Formula	Symmetry	System	Method	Remark	Result
baddeleyite-type HfO2	-	carbon-on-oxygen substitution, charge state -2, at the O site coordinated by 4 Hf at 2.14–2.25 Å	r2SCAN	such values missed their lab check, which had only other elements; the frozen core may make Hf's shifts 10 to 20% too large	initial-state ΔE_B(Hf 4f) w.r.t. perfect crystal (avg. of 2 atoms at r = 2.1 Å from defect center, lower-valued of 2 site types at this r) -1.14 eV; Hf 4f BE(defective) − BE(pristine), initial state only, single atom, higher-valued of 2 kinds of site at 2.1 Å from the defect centre -1.03 eV; ΔE_B(Hf 4f) w.r.t. perfect bulk (initial-state approx., 1 atom, 2.2 Å from defect center) -1.08 eV
HfZrO4	#7	nitrogen-on-oxygen substitution next to a tungsten-on-hafnium substitution, polar orthorhombic phase, alternating Hf/Zr (001) layers, charge state +1, O site coordinated by 2 Hf (2.04–2.13 Å) and 1 Zr (2.17 Å)	r2SCAN	such values missed their lab check, which had only other elements; the frozen core may make Hf's shifts 10 to 20% too large	ΔE_B(Hf 4f) w.r.t. perfect bulk (initial-state approx., 1 atom, 3.0 Å from defect center) 0.19 eV